Simulation summary

Within r2SCAN ΔSCF on r2SCAN+rVV10 geometries, a Nb atom (in C16H41N4Nb; bonded to 4 N, and to O of the surface) of reacted Nb(NtBu)(NEt2)3 (turned into C16H41N4Nb (with H2 from the slab, on O)) on α-cristobalite SiO2(101) with 4.9 single silanols per nm² (coverage 0.61 per nm²) (remark: its lab check passed, but had no case like this; its calibration, in a metal, may not carry over; other products may be lower; less sure for a transition metal in a compound) is found to have a Nb 3d5/2 core ionization energy (relative to the vacuum level of the surface with no adsorbate, calibrated using one experimental peak) of 211.41 eV.